First-principles data

compound; functional; remark; ΔEf (vs. Ru(s), H2O(g), H2(g)) [eV]
RuO(OH) adsorbed on Ru(0001); RPBE//rev-vdW-DF2; the same calculation in rev-vdW-DF2 missed its lab check; 1.09